[PBE0-D3(BJ) on r2SCAN+rVV10 geometries] a-MgSiO₃, reaction Mg-O + HF → Mg-F + H-O of one molecule with one Mg-O bond, at one 2.03 Å bond picked for a low transition state, with the attacked Mg bonded to 5 O, and the leaving O to 1 Si and 2 Mg at angles of 132° and 134° to the bond (remark: a learned potential made the glass): calculated supercell bandgap at the Γ point prior to insertion of the molecule = 6.43 eV